DFT results

Calculations on gaseous Mo(CO)(PMe3)⁺ (sextet, cation of: carbonyl(trimethylphosphine)molybdenum) with B2GP-PLYP-D3(BJ)//ωB97X-D3(BJ) (remark: the doublet is spin-contaminated, so the true gap may differ much) yield an electronic energy of the doublet state relative to the sextet state of 0.58 eV.